At the r²SCAN level, Cu₈TeS₄ [Cm, monoclinic] shows an average Bader volume of Cu of 13.6 Å^3, an average Bader volume of Te of 33.6 Å^3 and an average Bader volume of S of 22.8 Å^3.

According to r2SCAN+SOC, β-SnWO₄ has a r2SCAN band gap with spin-orbit coupling of 3.80 eV. Experimentally, it has a band gap of 2.6 eV (β, cubic).

At the r²SCAN level, ZrMnGa [Imma] shows an on-site magnetic moment m_Zr of -0.64 μB, an on-site magnetic moment m_Mn of 3.47 μB and an on-site magnetic moment m_Ga of -0.04 μB.

At the r²SCAN level, VAgGa [P21/m] shows a plasma energy ħω_p of 2.99 eV, a Fermi velocity vF (rms) of 4.11 ×10⁵ m/s, a resistivity–mean free path product (ρλ) of 24.3 ×10⁻¹⁶ Ω m², a ħω_p,min of 1.30 eV, a Drude plasma energy (maximum over directions) of 4.33 eV and a ρ × λ (best axis) of 12.3 ×10⁻¹⁶ Ω m².

At the HSE level, Cs₂La₂CeS₆ [C2/m, monoclinic] shows a calculated band gap Eg of 2.54 eV.

According to r2SCAN shifted to the HSE06 gap, Nd2Ru2O7 [Fd-3m] has a direct contribution to the absorption coefficient at 589 nm of 16 per μm and a limiting efficiency of a 0.5-micrometre-thick solar cell based on the direct absorption spectrum of 23.2 %.

According to r²SCAN, TiPd₅Al [P4/mmm, tetragonal] has a bare Drude plasma energy of 3.80 eV, a minimum unscreened ħω_p over polarizations of 3.18 eV, a lowest plasmon frequency of 9.10 eV, a solar absorptance of an opaque sample of 41 %, a visible transmittance T_vis at a film thickness of 10 nm of 8 % and a width of the hyperbolic region of 0.00 eV.

According to r2SCAN+rVV10 shifted to the HSE06 gap, LiZnI₃ [P-1, triclinic] has a refractive index n for 589 nm light polarised at 33° to the c axis of 1.98, a principal refractive index at 589 nm (31° from a) of 2.01 and a principal refractive index at 589 nm (46° from b) of 2.04.

At the r²SCAN level, SnTaV2O8 [Cmmm] shows a Curie point temperature of 101 K, a TMF of 217 K, a ΘCW of 217 K and an energy width of the spin-wave spectrum of 143 meV.

At the r²SCAN level, Co₁₃Pt₃ [P-6m2, hexagonal] shows a saturation magnetization of 1.59 T and an electron spin polarisation at εF of -68 %.

According to r²SCAN, AuZnAl [F-43m, cubic] has a DOS at EF of 0.33 per eV per atom.

At the r2SCAN+rVV10 level, LiClF [P-1, triclinic] shows an electron effective mass at 17° from the c axis of 2.2 mₑ, a me* at 2° from [1−10] of 19 mₑ and a me* at 22° from [110] of 26 mₑ.